First-principles data

the reaction of SiF(OCH3)3 with CH3OH to form Si(OCH3)4 and HF in the gas phase was studied in transition-state theory with Eckart tunneling on PBE0-D3(BJ)//ωB97X-D3(BJ) (remark: the same calculation in ωB97M-V missed its lab check on rates), where its log₁₀[k∞(100 °C)/(cm³ molec⁻¹ s⁻¹)] equals -28.0, its log₁₀[k∞(200 °C)/(cm³ molec⁻¹ s⁻¹)] equals -25.2, its log₁₀[k∞(300 °C)/(cm³ molec⁻¹ s⁻¹)] equals -23.4 and its log₁₀[k∞(400 °C)/(cm³ molec⁻¹ s⁻¹)] equals -22.1.
Within transition-state theory with Eckart tunneling on r2SCAN-D4//ωB97X-D3(BJ), Al(CH3CH(CH3)O)(CH3)(OH)(g) + H2O(g) → Al(CH3CH(CH3)O)(OH)2(g) + CH4(g) (remark: the same calculation in ωB97M-V missed its lab check on rates) is found to have a log₁₀[k∞(100 °C)/(cm³ molec⁻¹ s⁻¹)] of -11.4, a log₁₀[k∞(200 °C)/(cm³ molec⁻¹ s⁻¹)] of -11.9, a log₁₀[k∞(300 °C)/(cm³ molec⁻¹ s⁻¹)] of -12.2 and a log₁₀[k∞(400 °C)/(cm³ molec⁻¹ s⁻¹)] of -12.3.
the gas-phase protolysis Ti(NH2)2CpCl + NH3 → Ti(NH2)3Cp + HCl was studied in transition-state theory with Eckart tunneling on PW6B95-D3(BJ)//ωB97X-D3(BJ) (remark: the same calculation in ωB97M-V missed its lab check on rates; a lower saddle may exist), where its log₁₀[k∞(100 °C)/(cm³ molec⁻¹ s⁻¹)] equals -26.6, its log₁₀[k∞(200 °C)/(cm³ molec⁻¹ s⁻¹)] equals -23.6, its log₁₀[k∞(300 °C)/(cm³ molec⁻¹ s⁻¹)] equals -21.6 and its log₁₀[k∞(400 °C)/(cm³ molec⁻¹ s⁻¹)] equals -20.2.
Within transition-state theory with Eckart tunneling on CCSD(T)//ωB97X-D3(BJ), the gas-phase oxidative addition IrH(CO)3 + CH4 → IrH2(CH3)(CO)3 (remark: the same calculation in ωB97M-V missed its lab check on rates; may be far slower at low pressure; its basis overbinds saddles with such heavy atoms, so the barrier is probably too low) is found to have a log₁₀[k∞(100 °C)/(cm³ molec⁻¹ s⁻¹)] of -25.8, a log₁₀[k∞(200 °C)/(cm³ molec⁻¹ s⁻¹)] of -23.1, a log₁₀[k∞(300 °C)/(cm³ molec⁻¹ s⁻¹)] of -21.3 and a log₁₀[k∞(400 °C)/(cm³ molec⁻¹ s⁻¹)] of -20.0.
Within transition-state theory with Eckart tunneling on CCSD(T)//ωB97X-D3(BJ), the reaction of SiCl3OH with H2O to form SiCl2(OH)2 and HCl in the gas phase (remark: the same calculation in ωB97M-V missed its lab check on rates; part of the path wasn't followed, so the barrier may be higher) is found to have a log₁₀[k∞(100 °C)/(cm³ molec⁻¹ s⁻¹)] of -25.1, a log₁₀[k∞(200 °C)/(cm³ molec⁻¹ s⁻¹)] of -22.8, a log₁₀[k∞(300 °C)/(cm³ molec⁻¹ s⁻¹)] of -21.3 and a log₁₀[k∞(400 °C)/(cm³ molec⁻¹ s⁻¹)] of -20.2.
the gas-phase reaction Ru(C2H5)Cp(CO)2 + Si(NH2)(OSiH3)3 → Ru(NH2)Cp(CO)2 + Si(OSiH3)3(CH2CH3) (second reactant: a molecular model of an amino group on oxide; surface modeled: silicon oxynitride) was studied in transition-state theory with Eckart tunneling on PW6B95-D3(BJ)//ωB97X-D3(BJ) (remark: not checked against measurements; part of the path wasn't followed, so the barrier may be higher), where its log₁₀[k∞(100 °C)/(cm³ molec⁻¹ s⁻¹)] equals -51.1, its log₁₀[k∞(200 °C)/(cm³ molec⁻¹ s⁻¹)] equals -44.1, its log₁₀[k∞(300 °C)/(cm³ molec⁻¹ s⁻¹)] equals -39.6 and its log₁₀[k∞(400 °C)/(cm³ molec⁻¹ s⁻¹)] equals -36.4.
gas-phase silyl group transfer between SiBr4 and SiH2Cl2 producing SiHCl2SiBr3 and HBr was studied in transition-state theory with Eckart tunneling on PBE0-D3(BJ)//ωB97X-D3(BJ) (remark: not checked against measurements), where its log₁₀[k∞(100 °C)/(cm³ molec⁻¹ s⁻¹)] equals -46.6, its log₁₀[k∞(200 °C)/(cm³ molec⁻¹ s⁻¹)] equals -39.8, its log₁₀[k∞(300 °C)/(cm³ molec⁻¹ s⁻¹)] equals -35.3 and its log₁₀[k∞(400 °C)/(cm³ molec⁻¹ s⁻¹)] equals -32.1.
the gas-phase abstraction SiH(N(CH3)2)3 + NH2 → Si(N(CH3)2)3 + NH3 was studied in transition-state theory with Eckart tunneling on ωB97M-V//ωB97X-D3(BJ), where its log₁₀[k∞(100 °C)/(cm³ molec⁻¹ s⁻¹)] equals -14.7, its log₁₀[k∞(200 °C)/(cm³ molec⁻¹ s⁻¹)] equals -14.3, its log₁₀[k∞(300 °C)/(cm³ molec⁻¹ s⁻¹)] equals -13.9 and its log₁₀[k∞(400 °C)/(cm³ molec⁻¹ s⁻¹)] equals -13.7.
the reaction of MoI4 with HCl to form MoClI3 and HI in the gas phase was studied in transition-state theory with Eckart tunneling on PBE0-D3(BJ)//ωB97X-D3(BJ) (remark: the same calculation in ωB97M-V missed its lab check on rates; part of the path wasn't followed, so the barrier may be higher), where its log₁₀[k∞(100 °C)/(cm³ molec⁻¹ s⁻¹)] equals -18.3, its log₁₀[k∞(200 °C)/(cm³ molec⁻¹ s⁻¹)] equals -17.1, its log₁₀[k∞(300 °C)/(cm³ molec⁻¹ s⁻¹)] equals -16.3 and its log₁₀[k∞(400 °C)/(cm³ molec⁻¹ s⁻¹)] equals -15.7.
the gas-phase ligand exchange Ir(EtCp)(CO)2 + AlH3 → IrH(CO)2 + AlH2(EtCp) was studied in transition-state theory with Eckart tunneling on ωB97M-V//ωB97X-D3(BJ) (remark: not checked against measurements; in ωB97M-V at 300 °C it's limited by the products' separation, so only an upper bound; one step's saddle wasn't found in DFT), where its log₁₀[k∞(100 °C)/(cm³ molec⁻¹ s⁻¹)] equals -23.6, its log₁₀[k∞(200 °C)/(cm³ molec⁻¹ s⁻¹)] equals -20.0, its log₁₀[k∞(300 °C)/(cm³ molec⁻¹ s⁻¹)] equals -17.8 and its log₁₀[k∞(400 °C)/(cm³ molec⁻¹ s⁻¹)] equals -16.9.
Within transition-state theory with Eckart tunneling on ωB97M-V//ωB97X-D3(BJ), the reaction of SiF(OH)3 with H2O to form Si(OH)4 and HF in the gas phase (remark: this method missed its lab check on rates) is found to have a log₁₀[k∞(100 °C)/(cm³ molec⁻¹ s⁻¹)] of -27.9, a log₁₀[k∞(200 °C)/(cm³ molec⁻¹ s⁻¹)] of -25.1, a log₁₀[k∞(300 °C)/(cm³ molec⁻¹ s⁻¹)] of -23.2 and a log₁₀[k∞(400 °C)/(cm³ molec⁻¹ s⁻¹)] of -21.9.